Simulation summary

amorphous InGaZnO4 (cooled at 3 K/ps), Zn atom (bonded to 4 O; 2.74 Å from the defect) at interstitial H (charge +1; as a hydroxyl; nearest metals In at 2.6 Å, In at 2.6 Å, In at 2.6 Å, Zn at 2.7 Å and Zn at 3.0 Å) by DFT-r2SCAN (remark: not checked against measurements; a learned potential made the glass; without the cell's charged background, about 0.2 eV higher per unit of positive charge; with the core hole its sign may differ) → initial-state Zn 1s binding-energy shift (relative to its element's mean in the defect-free film) -0.10 eV, initial-state Zn 1s binding-energy shift (relative to the same atom without the defect) 0.12 eV
amorphous GaZnO_x (Ga/Zn = 1/2), Zn atom (bonded to 4 O; 3.97 Å from the defect) at an O vacancy holding one H (charge -1; as H on metal; the missing O was bonded to 1 Ga and 2 Zn; nearest metals Zn at 1.3 Å, Zn at 2.0 Å, Ga at 2.7 Å, Ga at 3.2 Å and Ga at 3.4 Å) by DFT-r2SCAN (remark: not checked against measurements; a learned potential made the glass; metals trap two of the electrons, and in HSE06 such forms are almost never as stable as charge +1; without the cell's charged background, about 0.2 eV higher per unit of positive charge; with the core hole its sign may differ) → initial-state Zn 1s binding-energy shift (relative to its element's mean in the defect-free film) 0.17 eV, initial-state Zn 1s binding-energy shift (relative to the same atom without the defect) 0.02 eV
amorphous GaZnO_x (Ga/Zn = 1/5), Zn atom (bonded to 4 O; 3.77 Å from the defect) at an O vacancy holding two H (charge 0; as two H on metals; the missing O was bonded to 4 Zn; nearest metals Zn at 1.6 Å, Zn at 2.1 Å, Zn at 2.1 Å, Zn at 2.7 Å and Zn at 3.5 Å) by DFT-r2SCAN (remark: not checked against measurements; a learned potential made the glass; includes a lasting rearrangement of the glass; with the core hole its sign may differ) → initial-state Zn 1s binding-energy shift (relative to its element's mean in the defect-free film) -0.30 eV, initial-state Zn 1s binding-energy shift (relative to the same atom without the defect) -0.27 eV
amorphous InZnO_x (In/Zn = 1/1), Zn atom (bonded to 3 O; to 4 O without the defect; 1.65 Å from the defect) at an O vacancy (charge 0; the missing O was bonded to 1 In and 2 Zn; nearest metals Zn at 1.7 Å, In at 1.8 Å, Zn at 2.3 Å, Zn at 3.4 Å and Zn at 3.5 Å) by DFT-r2SCAN (remark: not checked against measurements; a learned potential made the glass; the structure isn't a minimum in HSE06; with the core hole its sign may differ) → initial-state Zn 1s binding-energy shift (relative to its element's mean in the defect-free film) 0.47 eV, initial-state Zn 1s binding-energy shift (relative to the same atom without the defect) 0.77 eV
amorphous GaZnO_x (Ga/Zn = 1/1), Zn atom (bonded to 4 O; 3.99 Å from the defect) at an O vacancy (charge +2; the missing O was bonded to 2 Ga and 1 Zn; nearest metals Ga at 1.9 Å, Zn at 2.0 Å, Ga at 2.7 Å, Ga at 3.3 Å and Zn at 3.4 Å) by DFT-r2SCAN (remark: not checked against measurements; a learned potential made the glass; without the cell's charged background, about 0.2 eV higher per unit of positive charge; with the core hole its sign may differ) → initial-state Zn 1s binding-energy shift (relative to its element's mean in the defect-free film) -0.58 eV, initial-state Zn 1s binding-energy shift (relative to the same atom without the defect) 0.03 eV
amorphous In-Ga-Zn oxide (In:Ga:Zn = 3:1:1), Zn atom (with a share of the trapped electrons; neighbours O at 2.00, 2.02 and 2.07 Å; nearest metal In at 2.60 Å; 4.19 Å from the defect) at interstitial H (charge -1; as a hydroxyl; nearest metals Zn at 2.4 Å, In at 2.6 Å, Ga at 2.6 Å, In at 2.7 Å and In at 2.9 Å) by DFT-r2SCAN (remark: not checked against measurements; a learned potential made the glass; metals trap two of the electrons, and in HSE06 such forms are almost never as stable as charge +1; includes a lasting rearrangement of the glass; without the cell's charged background, about 0.2 eV higher per unit of positive charge; with the core hole its sign may differ) → initial-state Zn 1s binding-energy shift (relative to its element's mean in the defect-free film) 0.74 eV, initial-state Zn 1s binding-energy shift (relative to the same atom without the defect) 0.64 eV
amorphous InZnO_x (In/Zn = 1/5), Zn atom (with a share of the trapped electrons; neighbours O at 1.97, 2.00 and 2.07 Å; nearest metal Zn at 2.51 Å; 1.81 Å from the defect) at an O vacancy (charge 0; the missing O was bonded to 4 Zn; nearest metals Zn at 1.6 Å, Zn at 1.8 Å, Zn at 1.8 Å, Zn at 2.2 Å and Zn at 2.7 Å) by DFT-r2SCAN (remark: not checked against measurements; a learned potential made the glass; it may ionize in a larger cell; with the core hole its sign may differ) → initial-state Zn 1s binding-energy shift (relative to its element's mean in the defect-free film) 0.63 eV, initial-state Zn 1s binding-energy shift (relative to the same atom without the defect) 0.79 eV
amorphous InZnO_x (In/Zn = 1/2), Zn atom (neighbours O at 1.96, 2.00, 2.03 and 2.04 Å; nearest metal Zn at 2.60 Å; 2.56 Å from the defect) at interstitial H (charge +1; as a hydroxyl; nearest metals Zn at 2.5 Å, Zn at 2.6 Å, Zn at 2.6 Å, Zn at 2.7 Å and Zn at 2.9 Å) by DFT-r2SCAN (remark: not checked against measurements; a learned potential made the glass; without the cell's charged background, about 0.2 eV higher per unit of positive charge; with the core hole its sign may differ) → initial-state Zn 1s binding-energy shift (relative to its element's mean in the defect-free film) 0.41 eV, initial-state Zn 1s binding-energy shift (relative to the same atom without the defect) 0.22 eV
amorphous InGaZnO_x (In/Ga/Zn molar ratio 1/3/6), Zn atom (bonded to 4 O; 1.72 Å from the defect) at an O vacancy (charge +2; the missing O was bonded to 1 Ga and 3 Zn; nearest metals Zn at 1.7 Å, Ga at 2.3 Å, Ga at 2.6 Å, Zn at 2.8 Å and Zn at 2.8 Å) by DFT-r2SCAN (remark: not checked against measurements; a learned potential made the glass; includes a lasting rearrangement of the glass; without the cell's charged background, about 0.2 eV higher per unit of positive charge; with the core hole its sign may differ) → initial-state Zn 1s binding-energy shift (relative to its element's mean in the defect-free film) 0.52 eV, initial-state Zn 1s binding-energy shift (relative to the same atom without the defect) 0.17 eV
amorphous InGaZnO_x (In/Ga/Zn molar ratio 5/1/6), Zn atom (bonded to 4 O; 3.50 Å from the defect) at an O vacancy with one H 2.5 Å away (charge -1; as H on metal; the missing O was bonded to 2 In and 2 Zn; the metals nearest to the vacant site are In at 1.6 Å, In at 1.9 Å, In at 2.5 Å, Zn at 2.5 Å and Zn at 2.8 Å) by DFT-r2SCAN (remark: not checked against measurements; a learned potential made the glass; it may ionize in a larger cell; metals trap two of the electrons, and in HSE06 such forms are almost never as stable as charge +1; includes a lasting rearrangement of the glass; without the cell's charged background, about 0.2 eV higher per unit of positive charge; with the core hole its sign may differ) → initial-state Zn 1s binding-energy shift (relative to its element's mean in the defect-free film) -0.17 eV, initial-state Zn 1s binding-energy shift (relative to the same atom without the defect) 0.02 eV
amorphous InGaZnO_x (In/Ga/Zn molar ratio 4/2/3), Zn atom (bonded to 4 O; 3.10 Å from the defect) at an O vacancy with one H 3.7 Å away (charge -1; as H on metal; the missing O was bonded to 1 In, 1 Ga and 2 Zn; the metals nearest to the vacant site are Zn at 1.6 Å, In at 2.0 Å, In at 2.2 Å, Zn at 2.3 Å and Ga at 3.0 Å) by DFT-r2SCAN (remark: not checked against measurements; a learned potential made the glass; it may ionize in a larger cell; metals trap two of the electrons, and in HSE06 such forms are almost never as stable as charge +1; without the cell's charged background, about 0.2 eV higher per unit of positive charge; with the core hole its sign may differ) → initial-state Zn 1s binding-energy shift (relative to its element's mean in the defect-free film) -0.15 eV, initial-state Zn 1s binding-energy shift (relative to the same atom without the defect) -0.22 eV
amorphous InGaZnO_x (In/Ga/Zn molar ratio 2/1/3), Zn atom (bonded to 4 O; 3.50 Å from the defect) at an O vacancy holding one H (charge -1; as H on metal; the missing O was bonded to 2 In and 1 Ga; nearest metals In at 1.9 Å, Ga at 1.9 Å, In at 2.4 Å, Zn at 2.6 Å and Zn at 3.3 Å) by DFT-r2SCAN (remark: not checked against measurements; a learned potential made the glass; it may ionize in a larger cell; metals trap two of the electrons, and in HSE06 such forms are almost never as stable as charge +1; without the cell's charged background, about 0.2 eV higher per unit of positive charge; with the core hole its sign may differ) → initial-state Zn 1s binding-energy shift (relative to its element's mean in the defect-free film) -0.14 eV, initial-state Zn 1s binding-energy shift (relative to the same atom without the defect) -0.30 eV
amorphous InZnO_x (In/Zn = 5/1), Zn atom (bonded to 4 O; 3.57 Å from the defect) at an O vacancy holding two H (charge +2; as one H on metal and a hydroxyl; the missing O was bonded to 3 In; nearest metals In at 1.9 Å, In at 2.2 Å, In at 2.7 Å, In at 3.1 Å and In at 3.3 Å) by DFT-r2SCAN (remark: not checked against measurements; a learned potential made the glass; without the cell's charged background, about 0.2 eV higher per unit of positive charge; with the core hole its sign may differ) → initial-state Zn 1s binding-energy shift (relative to its element's mean in the defect-free film) 0.02 eV, initial-state Zn 1s binding-energy shift (relative to the same atom without the defect) -0.01 eV
amorphous GaZnO_x (Ga/Zn = 2/1), Zn atom (bonded to 4 O; 3.48 Å from the defect) at an O vacancy holding one H (charge -1; as H on metal; the missing O was bonded to 3 Ga; nearest metals Ga at 1.2 Å, Ga at 1.8 Å, Ga at 2.8 Å, Ga at 2.9 Å and Zn at 3.5 Å) by DFT-r2SCAN (remark: not checked against measurements; a learned potential made the glass; metals trap two of the electrons; without the cell's charged background, about 0.2 eV higher per unit of positive charge; with the core hole its sign may differ) → initial-state Zn 1s binding-energy shift (relative to its element's mean in the defect-free film) 0.16 eV, initial-state Zn 1s binding-energy shift (relative to the same atom without the defect) -0.09 eV
amorphous InGaZnO_x (In/Ga/Zn molar ratio 2/3/1), Zn atom (bonded to 4 O; 3.28 Å from the defect) at an O vacancy holding one H (charge +1; as H on metal; the missing O was bonded to 2 Ga and 1 Zn; nearest metals Ga at 1.7 Å, Ga at 1.7 Å, Zn at 2.6 Å, Ga at 3.5 Å and Zn at 3.5 Å) by DFT-r2SCAN (remark: not checked against measurements; a learned potential made the glass; includes a lasting rearrangement of the glass; without the cell's charged background, about 0.2 eV higher per unit of positive charge; with the core hole its sign may differ) → initial-state Zn 1s binding-energy shift (relative to its element's mean in the defect-free film) 0.22 eV, initial-state Zn 1s binding-energy shift (relative to the same atom without the defect) 0.14 eV
amorphous InGaZnO_x (In/Ga/Zn molar ratio 1/2/1), Zn atom (bonded to 4 O; 2.76 Å from the defect) at an O vacancy holding one H (charge +1; as H on metal; the missing O was bonded to 1 In and 2 Ga; nearest metals Ga at 1.8 Å, In at 2.3 Å, Zn at 2.8 Å, Zn at 2.8 Å and Zn at 3.1 Å) by DFT-r2SCAN (remark: not checked against measurements; a learned potential made the glass; without the cell's charged background, about 0.2 eV higher per unit of positive charge; with the core hole its sign may differ) → initial-state Zn 1s binding-energy shift (relative to its element's mean in the defect-free film) 0.15 eV, initial-state Zn 1s binding-energy shift (relative to the same atom without the defect) -0.07 eV